## wurtzite AlN co-doped with Mg (25% of cation sites) and Ta (12.5% of cation sites), (0001) film at -1% biaxial strain, one quasi-random Al30Mg12Ta6N48 cell, lowest unconstrained path found for polarization reversal in 48 formula units
HSE06 on r²SCAN+rVV10 geometries results
remark: not checked against measurements
ferroelectric switching barrier: 60.5 meV per formula unit

## Sc,F-codoped polar orthorhombic HfO2 (Pca2₁) with Sc on 12.5% of cation sites and F on 6.25% of anion sites, stress-free, one quasi-random Hf28Sc4O60F4 cell, uniform polarization reversal with oxygen crossing the cation planes, through Pbcm
DFT (LDA) results
remark: not checked against measurements
ferroelectric switching barrier: 145.4 meV per formula unit
energy of the polarization-reversed state with respect to the starting state, for a fixed dopant arrangement: -0.1 meV per formula unit
c-axis spontaneous polarization, half the polarization change on switching: 63.8 μC/cm²

## Ti-alloyed polar Pca2₁ ZrO2 with Ti on 6.25% of cation sites, (111) film at -1% biaxial strain, one quasi-random Zr30Ti2O64 cell, uniform polarization reversal with the polar and spacer layers swapping roles
DFT (r2SCAN) results
remark: not checked against measurements
ferroelectric switching barrier: 35.0 meV per formula unit
energy of the polarization-reversed state with respect to the starting state, for a fixed dopant arrangement: 0.0 meV per formula unit
c-axis spontaneous polarization, half the polarization change on switching: 53.5 μC/cm²

## w-AlN:Sc with Sc at 8.33% of cation sites, (0001) film at +1% biaxial strain, one quasi-random Al44Sc4N48 cell, lowest unconstrained path found for polarization reversal in 48 formula units
DFT (r2SCAN) results
remark: not checked against measurements
ferroelectric switching barrier: 76.8 meV per formula unit

## w-Al0.67Sc0.33N:La with La at 8.33% of cation sites, (0001) film at 0% biaxial strain, one quasi-random Al28Sc16La4N48 cell, uniform polarization reversal through the layered hexagonal structure
r²SCAN+rVV10 results
remark: not checked against measurements
ferroelectric switching barrier: 307.3 meV per formula unit
energy of the polarization-reversed state with respect to the starting state, for a fixed dopant arrangement: 11.4 meV per formula unit
c-axis spontaneous polarization, half the polarization change on switching: 104.4 μC/cm²

## ZrO2:Ca (Pca2₁, 3.12% cation-site substitution, 1.56% of O sites vacant for charge balance), (111) film at +2% biaxial strain, one quasi-random Zr31CaO63 cell, uniform polarization reversal through the tetragonal structure
DFT-PBEsol results
remark: not checked against measurements
ferroelectric switching barrier: 18.4 meV per formula unit
energy of the polarization-reversed state with respect to the starting state, for a fixed dopant arrangement: 6.8 meV per formula unit
c-axis spontaneous polarization, half the polarization change on switching: 43.5 μC/cm²

## Pca2_1 Hf0.5Zr0.5O2:(Gd,Ge) with 6.25% Gd and 3.12% Ge on the cation sublattice and 1.56% charge-compensating V_O on the O sublattice, stress-free, one quasi-random Zr15Hf14Gd2GeO63 cell, lowest unconstrained path found for polarization reversal in 32 formula units
r²SCAN+rVV10 results
remark: not checked against measurements
ferroelectric switching barrier: 29.8 meV per formula unit

## Hf0.5Zr0.5O2:B (Pca2₁, 6.25% cation-site substitution, 1.56% of O sites vacant for charge balance), stress-free, one quasi-random Hf15Zr15B2O63 cell, lowest unconstrained path found for polarization reversal in 32 formula units
r²SCAN+rVV10 results
remark: not checked against measurements
ferroelectric switching barrier: 69.3 meV per formula unit

## HfO2:Ca (Pca2₁, 3.12% cation-site substitution, 1.56% of O sites vacant for charge balance), (111) film at 0% biaxial strain, one quasi-random Hf31CaO63 cell, uniform polarization reversal through the tetragonal structure
DFT (LDA) results
remark: not checked against measurements
ferroelectric switching barrier: 61.2 meV per formula unit
energy of the polarization-reversed state with respect to the starting state, for a fixed dopant arrangement: 16.2 meV per formula unit
c-axis spontaneous polarization, half the polarization change on switching: 52.1 μC/cm²

## Ce-alloyed polar Pca2₁ HfO2 with Ce on 6.25% of cation sites, stress-free, one quasi-random Hf30Ce2O64 cell, uniform polarization reversal with oxygen crossing the cation planes, through Pbcm
DFT (r2SCAN) results
remark: not checked against measurements
ferroelectric switching barrier: 177.3 meV per formula unit
energy of the polarization-reversed state with respect to the starting state, for a fixed dopant arrangement: -0.1 meV per formula unit
c-axis spontaneous polarization, half the polarization change on switching: 70.6 μC/cm²

## Gd,F-codoped polar orthorhombic ZrO2 (Pca2₁) with Gd on 3.12% of cation sites and F on 1.56% of anion sites, stress-free, one quasi-random Zr31GdO63F cell, uniform polarization reversal with the polar and spacer layers swapping roles
HSE06 on r²SCAN+rVV10 geometries results
remark: not checked against measurements
ferroelectric switching barrier: 45.6 meV per formula unit

## Ce-alloyed polar Pca2₁ HfO2 with Ce on 6.25% of cation sites, (111) film at -3% biaxial strain, one quasi-random Hf30Ce2O64 cell, lowest unconstrained path found for polarization reversal in 32 formula units
DFT (LDA) results
remark: not checked against measurements; the path passes a structure below both polar states; the saddle is unconfirmed
ferroelectric switching barrier: 14.2 meV per formula unit

## polar orthorhombic (Pca21) Hf0.5Zr0.5O2 with In on 6.25% of the cation sites and Ta on 6.25% of the cation sites, stress-free, one quasi-random Hf14Zr14In2Ta2O64 cell, uniform polarization reversal with the polar and spacer layers swapping roles
HSE06 on r²SCAN+rVV10 geometries results
remark: not checked against measurements; may be too low, as this method's own top may lie elsewhere; another path to the same state is lower
ferroelectric switching barrier: 37.0 meV per formula unit

## Hf0.5Zr0.5O2:Co (Pca2₁, 3.12% cation-site substitution, 1.56% of O sites vacant for charge balance), stress-free, one quasi-random Zr16Hf15CoO63 cell, uniform polarization reversal with the polar and spacer layers swapping roles
DFT (r2SCAN) results
remark: not checked against measurements
ferroelectric switching barrier: 55.3 meV per formula unit
energy of the polarization-reversed state with respect to the starting state, for a fixed dopant arrangement: 18.6 meV per formula unit
c-axis spontaneous polarization, half the polarization change on switching: 48.5 μC/cm²

## Ce-alloyed polar Pca2₁ Hf0.5Zr0.5O2 with Ce on 6.25% of cation sites, (111) film at +3% biaxial strain, one quasi-random Hf15Zr15Ce2O64 cell, lowest unconstrained path found for polarization reversal in 32 formula units
DFT-PBEsol results
remark: not checked against measurements
ferroelectric switching barrier: 5.1 meV per formula unit

## wurtzite Al0.67Sc0.33N with Ti on 4.17% of the cation sites and C on 4.17% of the anion sites, stress-free, one quasi-random Al30Sc16Ti2C2N46 cell, lowest unconstrained path found for polarization reversal in 48 formula units
r²SCAN+rVV10 results
remark: not checked against measurements
ferroelectric switching barrier: 67.7 meV per formula unit

## polar orthorhombic (Pca2_1) Hf0.5Zr0.5O2, Y on 6.25% of cation sites, compensating O vacancies on 1.56% of O sites, uncompensated O vacancies on 1.56% of O sites, stress-free, one quasi-random Hf15Zr15Y2O62 cell, uniform polarization reversal with oxygen crossing the cation planes, through Pbcm
HSE06 on r²SCAN+rVV10 geometries results
remark: not checked against measurements
ferroelectric switching barrier: 185.4 meV per formula unit

## o-Hf0.5Zr0.5O2 (Pca2₁, polar), (001) film at +1% biaxial strain, one quasi-random Hf16Zr16O64 cell, uniform polarization reversal through the tetragonal structure
r²SCAN+rVV10 results
remark: not checked against measurements
ferroelectric switching barrier: 63.1 meV per formula unit
c-axis spontaneous polarization, half the polarization change on switching: 50.2 μC/cm²

## Hf0.5Zr0.5O2:Pb (Pca2₁, 3.12% cation-site substitution, 1.56% of O sites vacant for charge balance), stress-free, one quasi-random Zr16Hf15PbO63 cell, lowest unconstrained path found for polarization reversal in 32 formula units
HSE06 on r²SCAN+rVV10 geometries results
remark: not checked against measurements; the saddle is unconfirmed
ferroelectric switching barrier: 45.1 meV per formula unit

## ZrO2:Sc (Pca2₁, 6.25% cation-site substitution, 1.56% of O sites vacant for charge balance), (001) film at -1% biaxial strain, one quasi-random Zr30Sc2O63 cell, uniform polarization reversal through the tetragonal structure
r²SCAN+rVV10 results
remark: not checked against measurements
ferroelectric switching barrier: 31.3 meV per formula unit
energy of the polarization-reversed state with respect to the starting state, for a fixed dopant arrangement: 4.5 meV per formula unit
c-axis spontaneous polarization, half the polarization change on switching: 52.7 μC/cm²

## ZrO2:In (Pca2₁, 12.5% cation-site substitution, 3.12% of O sites vacant for charge balance), stress-free, one quasi-random Zr28In4O62 cell, uniform polarization reversal with the polar and spacer layers swapping roles
DFT-PBEsol results
remark: not checked against measurements
ferroelectric switching barrier: 41.3 meV per formula unit
energy of the polarization-reversed state with respect to the starting state, for a fixed dopant arrangement: 26.4 meV per formula unit
c-axis spontaneous polarization, half the polarization change on switching: 44.0 μC/cm²

## charge-compensated wurtzite Al0.75Sc0.25N with 4.17% of the cation sites and 4.17% of the N sites vacant, stress-free, one quasi-random Al34Sc12N46 cell, uniform polarization reversal through the layered hexagonal structure
HSE06 on r²SCAN+rVV10 geometries results
remark: not checked against measurements
ferroelectric switching barrier: 74.7 meV per formula unit

## cation-codoped polar orthorhombic HfO2 containing Y (3.12% of cation sites) and Ta (3.12% of cation sites), stress-free, one quasi-random Hf30YTaO64 cell, lowest unconstrained path found for polarization reversal in 32 formula units
HSE06 on r²SCAN+rVV10 geometries results
remark: not checked against measurements
ferroelectric switching barrier: 67.8 meV per formula unit

## ZrO2:Gd (Pca2₁, 6.25% cation-site substitution, 1.56% of O sites vacant for charge balance), (001) film at -3% biaxial strain, one quasi-random Zr30Gd2O63 cell, lowest unconstrained path found for polarization reversal in 32 formula units
r²SCAN+rVV10 results
remark: not checked against measurements; the path passes a structure below both polar states
ferroelectric switching barrier: 21.8 meV per formula unit

## polar orthorhombic (Pca21) ZrO2 with Si on 6.25% of the cation sites and uncompensated vacancies on 3.12% of the O sites, stress-free, one quasi-random Zr30Si2O62 cell, uniform polarization reversal with oxygen crossing the cation planes, through Pbcm
r²SCAN+rVV10 results
remark: not checked against measurements
ferroelectric switching barrier: 177.8 meV per formula unit
energy of the polarization-reversed state with respect to the starting state, for a fixed dopant arrangement: 39.8 meV per formula unit
c-axis spontaneous polarization, half the polarization change on switching: 75.5 μC/cm²

## Pca2_1 Hf0.5Zr0.5O2:(Al,Ce) with 6.25% Al and 3.12% Ce on the cation sublattice and 1.56% charge-compensating V_O on the O sublattice, stress-free, one quasi-random Zr15Hf14Al2CeO63 cell, uniform polarization reversal with oxygen crossing the cation planes, through Pbcm
HSE06 on r²SCAN+rVV10 geometries results
remark: not checked against measurements
ferroelectric switching barrier: 178.4 meV per formula unit

## wurtzite AlN with Zn on 8.33% of the cation sites and Ti on 8.33% of the cation sites, stress-free, one quasi-random Al40Zn4Ti4N48 cell, uniform polarization reversal through the layered hexagonal structure
DFT-PBEsol results
remark: not checked against measurements
ferroelectric switching barrier: 147.1 meV per formula unit
energy of the polarization-reversed state with respect to the starting state, for a fixed dopant arrangement: 3.1 meV per formula unit
c-axis spontaneous polarization, half the polarization change on switching: 129.5 μC/cm²

## w-ZnO:Be with Be at 50% of cation sites, stress-free, one quasi-random Zn24Be24O48 cell, lowest unconstrained path found for polarization reversal in 48 formula units
DFT (LDA) results
remark: not checked against measurements
ferroelectric switching barrier: 45.1 meV per formula unit

## w-AlN:La with La at 8.33% of cation sites, (0001) film at +3% biaxial strain, one quasi-random Al44La4N48 cell, uniform polarization reversal through the layered hexagonal structure
DFT (LDA) results
remark: not checked against measurements
ferroelectric switching barrier: 230.4 meV per formula unit
energy of the polarization-reversed state with respect to the starting state, for a fixed dopant arrangement: 0.9 meV per formula unit
c-axis spontaneous polarization, half the polarization change on switching: 112.8 μC/cm²

## w-AlN:Gd with Gd at 25% of cation sites, stress-free, one quasi-random Al36Gd12N48 cell, lowest unconstrained path found for polarization reversal in 48 formula units
DFT-PBEsol results
remark: not checked against measurements
ferroelectric switching barrier: 58.6 meV per formula unit

## polar orthorhombic (Pca21) ZrO2 with Ce on 6.25% of the cation sites, (111) film at 0% biaxial strain, one quasi-random Zr30Ce2O64 cell, lowest unconstrained path found for polarization reversal in 32 formula units
DFT (LDA) results
remark: not checked against measurements
ferroelectric switching barrier: 25.3 meV per formula unit

## w-GaN:Sc with Sc at 25% of cation sites, (0001) film at 0% biaxial strain, one quasi-random Ga36Sc12N48 cell, lowest unconstrained path found for polarization reversal in 48 formula units
DFT (r2SCAN) results
remark: not checked against measurements
ferroelectric switching barrier: 92.0 meV per formula unit